When the P self-interstitial (P_i) in zincblende InP (q = 0, point group Cs) is calculated with PBEsol at r²SCAN's lattice, the length of the defect's P-P bond from a single-k-point calculation in a supercell of 64 sites is 2.171 Å.